crystal	space group	theory	mean electron mass [electron masses]
Au2Se4SnSr	I222, no. 23	r²SCAN+rVV10	0.42
barium selenate	Pnma, no. 62	r2SCAN	0.58